At the HSE06, with r²SCAN's spin-orbit correction level, SbI2Cl (Pnma, no. 62) (light: 405, lifetime: 1, gap: HSE06, bands: semilocal) shows a computed absorber band gap in the cell of 2.93 eV.